First-principles data

| compound | theory | remark | result | lab value |
|---|---|---|---|---|
| cubic PbTe (110) with an orthorhombic CaZrO3 (100) overlayer | r2SCAN+rVV10 with HSE06 band edges | - | valence band offset ΔEv (positive if lower in PbTe) -3.26 eV; conduction band offset ΔEc (positive if lower in PbTe) 1.98 eV | - |
| tetragonal Sr2ZnN2 (001) with a monoclinic Gd3BiO3 (100) overlayer | r2SCAN+rVV10 with HSE06 band edges | 4f levels left out | valence band offset ΔEv (positive if lower in Sr2ZnN2) 2.10 eV; conduction band offset ΔEc (positive if lower in Sr2ZnN2) 1.11 eV | - |
| orthorhombic Au2O3 (100) with a fluorite CaF2 (111) overlayer | r2SCAN+rVV10 with HSE06 band edges | - | valence band offset ΔEv (positive if lower in Au2O3) -2.16 eV; conduction band offset ΔEc (positive if lower in Au2O3) 4.84 eV | - |
| P42/nmc HfO2(100) on Fd-3m Lu2Sn2O7(110) | r2SCAN+rVV10 with HSE06 band edges | - | valence band offset ΔEv (positive if lower in Lu2Sn2O7) 0.131 eV; conduction band offset ΔEc (positive if lower in Lu2Sn2O7) 1.98 eV | - |
| hexagonal Si3N4 (0001) with an ε-GaSe (0001) overlayer | r2SCAN+rVV10 with HSE06 band edges | - | valence band offset ΔEv (positive if lower in Si3N4) -0.0608 eV; conduction band offset ΔEc (positive if lower in Si3N4) -4.07 eV | - |
| tetragonal HfO2 (001) with a tetragonal BiOF (001) overlayer | r2SCAN+rVV10 with HSE06 band edges | - | valence band offset ΔEv (positive if lower in HfO2) -0.127 eV; conduction band offset ΔEc (positive if lower in HfO2) -2.23 eV | - |
| rock-salt NdN (100) with an orthorhombic TlF (100) overlayer | r2SCAN+rVV10 with HSE06 band edges | 4f levels left out | valence band offset ΔEv (positive if lower in NdN) -2.34 eV; conduction band offset ΔEc (positive if lower in NdN) 0.661 eV | - |
| orthorhombic BaPdS2 (110) with a tetragonal Ga2AsP (100) [zincblende (110)] overlayer | r2SCAN+rVV10 with HSE06 band edges | - | valence band offset ΔEv (positive if lower in BaPdS2) 0.390 eV; conduction band offset ΔEc (positive if lower in BaPdS2) 0.947 eV | - |
| hexagonal WS2 (0001) with a cubic CaTe (100) overlayer | r2SCAN+rVV10 with HSE06 band edges | - | valence band offset ΔEv (positive if lower in WS2) 0.708 eV; conduction band offset ΔEc (positive if lower in WS2) 1.23 eV | - |
| cubic PbS (110) with an orthorhombic Sr2SnS4 (010) overlayer, coincidence cell 2 | r2SCAN+rVV10 with HSE06 band edges | - | valence band offset ΔEv (positive if lower in PbS) -1.07 eV; conduction band offset ΔEc (positive if lower in PbS) 2.07 eV | - |
| R-3m CaCN2(01-12) on Fd-3m Si(110), fit 2 | r2SCAN+rVV10 with HSE06 band edges | - | valence band offset ΔEv (positive if lower in Si) -3.04 eV; conduction band offset ΔEc (positive if lower in Si) 0.698 eV | - |
| β-PbF2 (111) with a hexagonal Sr3GaN3 (0001) overlayer | r2SCAN+rVV10 with HSE06 band edges | - | valence band offset ΔEv (positive if lower in PbF2) 2.89 eV; conduction band offset ΔEc (positive if lower in PbF2) -1.12 eV | - |
| hexagonal WSe2 (0001) with a tetragonal TlInSe2 (110) overlayer | r2SCAN+rVV10 with HSE06 band edges | - | valence band offset ΔEv (positive if lower in WSe2) 0.521 eV; conduction band offset ΔEc (positive if lower in WSe2) 0.0543 eV | - |
| cubic Cu3NbS4 (110) with a monoclinic Cu2GeS3 (010) overlayer | r2SCAN+rVV10 with HSE06 band edges | - | valence band offset ΔEv (positive if lower in Cu3NbS4) 0.349 eV; conduction band offset ΔEc (positive if lower in Cu3NbS4) -1.00 eV | - |
| InSe (0001) [P63/mmc] with a tetragonal AlInP2 (100) [zincblende (110)] overlayer | r2SCAN+rVV10 with HSE06 band edges | - | valence band offset ΔEv (positive if lower in InSe) -0.0679 eV; conduction band offset ΔEc (positive if lower in InSe) 0.997 eV | - |
| rock-salt PbPo (110) with a cubic AlP (110) overlayer | r2SCAN+rVV10 with HSE06 band edges | - | valence band offset ΔEv (positive if lower in PbPo) -0.954 eV; conduction band offset ΔEc (positive if lower in PbPo) 1.17 eV | - |
| hexagonal AlN (0001)B with a SiC (111)A [F-43m] overlayer, coincidence cell 2 | r2SCAN+rVV10 with HSE06 band edges | - | valence band offset ΔEv (positive if lower in AlN) 2.35 eV; conduction band offset ΔEc (positive if lower in AlN) -1.07 eV | the interface of SiC with AlN (wurtzite): valence band offset = 1.7 eV (in size, film, AlN grown on 6H-SiC, strained, extrapolated to zero thickness), conduction band offset = 1.7 eV (AlN's edge is the higher, film, SiC is 4H polytype) |
| cubic AlAs (110) with a columbite CaNb2O6 (100) overlayer | r2SCAN+rVV10 with HSE06 band edges | - | valence band offset ΔEv (positive if lower in AlAs) -1.52 eV; conduction band offset ΔEc (positive if lower in AlAs) 1.79 eV | - |
| orthorhombic La2TiO5 (001) with a cubic BaF2 (111) overlayer | r2SCAN+rVV10 with HSE06 band edges | - | valence band offset ΔEv (positive if lower in La2TiO5) -2.63 eV; conduction band offset ΔEc (positive if lower in La2TiO5) 1.11 eV | - |
| Cmc21 SrBi2Ta2O9(100) on F-43m GaAs(100) | r2SCAN+rVV10 with HSE06 band edges | - | valence band offset ΔEv (positive if lower in GaAs) -2.55 eV; conduction band offset ΔEc (positive if lower in GaAs) -0.119 eV | - |
| orthorhombic MgSiN2 (010) with a tetragonal BaMoO4 (101) overlayer | r2SCAN+rVV10 with HSE06 band edges | - | valence band offset ΔEv (positive if lower in MgSiN2) -2.83 eV; conduction band offset ΔEc (positive if lower in MgSiN2) -2.90 eV | - |
| cubic LaN (100) with an orthorhombic Sr3Sn2O7 (100) overlayer | r2SCAN+rVV10 with HSE06 band edges | - | valence band offset ΔEv (positive if lower in LaN) -2.86 eV; conduction band offset ΔEc (positive if lower in LaN) 0.631 eV | - |
| F-43m ZnS(100) on Fd-3m MgIn2S4(100) | r2SCAN+rVV10 with HSE06 band edges | - | valence band offset ΔEv (positive if lower in MgIn2S4) 0.0960 eV; conduction band offset ΔEc (positive if lower in MgIn2S4) 0.773 eV | - |
| P21/c Ba3As14(010) on Fd-3m Ge(110) | r2SCAN+rVV10 with HSE06 band edges | - | valence band offset ΔEv (positive if lower in Ge) -1.62 eV; conduction band offset ΔEc (positive if lower in Ge) -0.528 eV | - |
| cubic Ge (100) with a trigonal BaMg2Sb2 (0001) overlayer, coincidence cell 2 | r2SCAN+rVV10 with HSE06 band edges | - | valence band offset ΔEv (positive if lower in Ge) -0.624 eV; conduction band offset ΔEc (positive if lower in Ge) -0.129 eV | - |
| tetragonal SnO2 (100) with a tetragonal K2PdCl4 (111) overlayer | r2SCAN+rVV10 with HSE06 band edges | - | valence band offset ΔEv (positive if lower in SnO2) 1.24 eV; conduction band offset ΔEc (positive if lower in SnO2) 1.43 eV | - |
| P-4m2 AlInP2(001) [zincblende (100)] on Pca21 CoAsS(010) | r2SCAN+rVV10 with HSE06 band edges | - | valence band offset ΔEv (positive if lower in CoAsS) 0.233 eV; conduction band offset ΔEc (positive if lower in CoAsS) 0.635 eV | - |
| monoclinic Y2SiO5 (11-1) with a rhombohedral AlF3 (0001) overlayer | r2SCAN+rVV10 with HSE06 band edges | - | valence band offset ΔEv (positive if lower in Y2SiO5) -4.49 eV; conduction band offset ΔEc (positive if lower in Y2SiO5) -0.305 eV | - |
| rock-salt HoN (100) with a tetragonal Ba2OTe (001) overlayer, coincidence cell 2 | r2SCAN+rVV10 with HSE06 band edges | 4f levels left out | valence band offset ΔEv (positive if lower in HoN) -0.819 eV; conduction band offset ΔEc (positive if lower in HoN) 0.767 eV | - |
| orthorhombic Ge2ON2 (100) with a rhombohedral ZnSnF6 (01-12) overlayer, coincidence cell 2 | r2SCAN+rVV10 with HSE06 band edges | - | valence band offset ΔEv (positive if lower in Ge2ON2) -1.96 eV; conduction band offset ΔEc (positive if lower in Ge2ON2) -0.0900 eV | - |
| rhombohedral NaErS2 (0001) with a hexagonal YCuO2 (10-10) overlayer | r2SCAN+rVV10 with HSE06 band edges | 4f levels left out | valence band offset ΔEv (positive if lower in NaErS2) -1.41 eV; conduction band offset ΔEc (positive if lower in NaErS2) -0.617 eV | - |
| anti-bixbyite Mg3P2 (110) with a monoclinic BiSe2 (100) overlayer | r2SCAN+rVV10 with HSE06 band edges | - | valence band offset ΔEv (positive if lower in Mg3P2) 0.400 eV; conduction band offset ΔEc (positive if lower in Mg3P2) -0.887 eV | - |